formula & space group & functional & net moment [μB per atom] \\
\hline
trigonal Tc$_2$Os$_6$IrC & P3m1 & r2SCAN & 0.00 \\
rhombohedral AuAlSe$_2$ & R$\bar{3}$m & r²SCAN+rVV10 & 0.00 \\
NiTa2Se5 & C2/c & r²SCAN+rVV10 & 0.00 \\
Tl4(I2)(IO3)2I2 & P-1 & r²SCAN+rVV10 & 0.00 \\
orthorhombic LiTh$_2$N$_3$ & Immm & r²SCAN+rVV10 & 0.00 \\
orthorhombic GeTe & Imm2 & optB86b-vdW & 0.00 \\
hexagonal Li$_2$CdB$_2$ & P$\bar{6}$m2 & r2SCAN & 0.00 \\
tetragonal YAsPoTe$_3$ & P4mm & r²SCAN+D4 & 0.00 \\
tetragonal ordered RuGa$_{0.5}$Al$_{1.5}$ & P4mm & r²SCAN+rVV10 & 0.00 \\
Nb$_5$Si$_3$C Nowotny phase & - & r2SCAN & 0.00 \\
Pt3CuAl8 & Pm-3m & r2SCAN & 0.00 \\
tetragonal NbB$_2$ & I4$_1$/amd & r2SCAN & 0.00 \\